DFT results

Formula; System; Functional; Remark; Result
clean Cu(111) surface; "reaction [C5H7O2]* + Ru(chd)(CO)3 → [C5H7O2]Ru(chd)(CO)2* + CO (Ru(chd)(CO)3 = tricarbonyl(1,3-cyclohexadiene)ruthenium) at a full inhibitor layer of acetylacetone (enol) (bound by Hacac → C5H7O2* + ½ H2; 2.7 per nm²), less one molecule per cell,, A = 1.48 nm², P = 10 Pa"; transition-state theory on rev-vdW-DF2//r2SCAN+rVV10; "not checked against measurements; from a constrained structure, not a true saddle; with estimated vibrations"; "log10 of the site-normalized net reaction rate in s⁻¹ at 150 °C, with competing channels neglected -9.8; log10 of the site-normalized net reaction rate in s⁻¹ at 250 °C, with competing channels neglected -7.9; log10 of the site-normalized net reaction rate in s⁻¹ at 350 °C, with competing channels neglected -6.6"
clean W(110) surface; "reaction MoF6 → MoF5* + F* at a full inhibitor layer of ethanol (bound by EtOH → C2H5O* + ½ H2; 6.7 per nm²), less one molecule per cell,, A = 1.48 nm², P = 10 Pa"; transition-state theory on rev-vdW-DF2//r2SCAN+rVV10; "not checked against measurements; each molecule is taken to wait as the bound ion; from a constrained structure, not a true saddle; the adsorbed precursor is ionized, so this holds only at about one per cell; the inhibitors move aside, over an unknown barrier; the reference layer relaxed to a lower form; the top may be a constrained point on the way into the layer; with estimated vibrations"; "log10 of the site-normalized net reaction rate in s⁻¹ at 250 °C, with competing channels neglected -0.3; log10 of the site-normalized net reaction rate in s⁻¹ at 400 °C, with competing channels neglected -1.0; log10 of the site-normalized net reaction rate in s⁻¹ at 550 °C, with competing channels neglected -3.0"
clean (100)-oriented TiN surface; "reaction 2 CH3SO3* → C2H6SO3* + SO3* at a full inhibitor layer of methanesulfonic acid (bound by MeSO3H → CH3SO3* + ½ H2; 5.6 per nm²), 1.78 nm² surface unit cell"; transition-state theory on optB88-vdW//r2SCAN+rVV10; "r2SCAN+rVV10 missed its lab check on layers' densities and losses; faster ways of decomposing weren't searched; other bonds change too; the product can fall back, so it assumes a further step that takes 1 s; the products may lie far above their lowest places; with estimated vibrations"; "log10 of the site-normalized net reaction rate in s⁻¹ at 150 °C, with competing channels neglected -21.9; log10 of the site-normalized net reaction rate in s⁻¹ at 250 °C, with competing channels neglected -17.7; log10 of the site-normalized net reaction rate in s⁻¹ at 350 °C, with competing channels neglected -14.8; log10 of the site-normalized net reaction rate in s⁻¹ at 450 °C, with competing channels neglected -12.7"
a-HfO2 with a surface OH coverage of 6.7 per nm²; "reaction C2H5S2* + H* → ethanedithiol at a full inhibitor layer of 1,2-ethanedithiol (bound by ethanedithiol + OH* → C2H5S2* + H2O; 3.3 per nm²), 1.19 nm² surface unit cell"; transition-state theory on r2SCAN+rVV10; "this method missed its lab check on layers' densities and losses; one patch of a glass that a learned potential made; the loss may only thin the layer"; "log10 of the site-normalized net reaction rate in s⁻¹ at 150 °C, with competing channels neglected -2.0; log10 of the site-normalized net reaction rate in s⁻¹ at 250 °C, with competing channels neglected 1.8; log10 of the site-normalized net reaction rate in s⁻¹ at 350 °C, with competing channels neglected 4.4; log10 of the site-normalized net reaction rate in s⁻¹ at 450 °C, with competing channels neglected 6.3"
a-SiO2 with a surface OH coverage of 4.1 per nm²; "reaction [C2H3O2]* + RuCpEt(CO)2 → [C2H3O2]Ru(C5H5)Et(CO)* + CO (RuCpEt(CO)2 = dicarbonyl(cyclopentadienyl)(ethyl)ruthenium) at a full inhibitor layer of acetic acid (bound by AcOH + OH* → C2H3O2* + H2O; 3.4 per nm²), less one molecule per cell,, A = 1.45 nm², P = 10 Pa"; transition-state theory on optB88-vdW//r2SCAN+rVV10; "not checked against measurements; an unconfirmed saddle; one patch of a glass that a learned potential made; the slab has a lower form; with estimated vibrations"; "log10 of the site-normalized net reaction rate in s⁻¹ at 150 °C, with competing channels neglected -18.6; log10 of the site-normalized net reaction rate in s⁻¹ at 250 °C, with competing channels neglected -15.3; log10 of the site-normalized net reaction rate in s⁻¹ at 350 °C, with competing channels neglected -13.0"
bare Ru(0001); "reaction Ru(tmm)(CO)3 → Ru(tmm)(CO)2* + CO* (Ru(tmm)(CO)3 = tricarbonyl(trimethylenemethane)ruthenium) at a full inhibitor layer of butanoic acid (bound by nPrCOOH → C4H7O2* + ½ H2; 6.3 per nm²), 1.57 nm² cell, gas at 10 Pa"; transition-state theory on r2SCAN+rVV10; "not checked against measurements; a surface atom is drawn up, over an unknown barrier; from a constrained structure, not a true saddle; the final products' energy is unknown; the inhibitors move aside, over an unknown barrier; the top may be a constrained point on the way into the layer; with estimated vibrations"; "log10 of the site-normalized net reaction rate in s⁻¹ at 150 °C, with competing channels neglected -80.9; log10 of the site-normalized net reaction rate in s⁻¹ at 250 °C, with competing channels neglected -65.7; log10 of the site-normalized net reaction rate in s⁻¹ at 350 °C, with competing channels neglected -55.3"
amorphous Si3N4 with 4.3 NH2 and 4.3 NH per nm², carrying the product of N-H* + CoCp2 → N-Co(C5H5)* + CpH; reaction Co(C5H5)* + H2 → CoH(C5H5)* + H* (with that H on an atom that held the fragment), A = 1.16 nm², P = 10 Pa; transition-state theory on optB88-vdW//r2SCAN+rVV10; "not checked against measurements; a bond of the adsorbed molecule is much longer than in the gas; includes a rearrangement of the surface; its edge-sharing tetrahedra may be unusually reactive; one patch of a glass that a learned potential made; the precursor's own reaction is doubtful; the product can fall back, so it assumes a further step that takes 1 s; the reference surface relaxed to a lower form; the slab has a lower form"; "log10 of the site-normalized net reaction rate in s⁻¹ at 150 °C, with competing channels neglected -6.9; log10 of the site-normalized net reaction rate in s⁻¹ at 250 °C, with competing channels neglected -7.6; log10 of the site-normalized net reaction rate in s⁻¹ at 350 °C, with competing channels neglected -8.1; log10 of the site-normalized net reaction rate in s⁻¹ at 450 °C, with competing channels neglected -8.5"